* (101) face of alpha-cristobalite SiO2 carrying 4.9 hydroxyls per square nanometre as single silanols, C atom (in a molecule with no bond to the surface; bonded to 3 H and C; one of 2 alike) of intact adsorbed Hf(MeCp)2Me(OMe), areal coverage of 0.61 per square nanometer: r2SCAN ΔSCF on r2SCAN+rVV10 geometries (remark: not checked against measurements) core-level C 1s binding-energy shift (relative to C bonded to 3 H and C in gaseous Hf(MeCp)2Me(OMe)) -0.23 eV, initial-state part of the C 1s shift (relative to C bonded to 3 H and C in gaseous Hf(MeCp)2Me(OMe)) 0.46 eV, final-state (screening) part of the C 1s shift (relative to C bonded to 3 H and C in gaseous Hf(MeCp)2Me(OMe)) -0.69 eV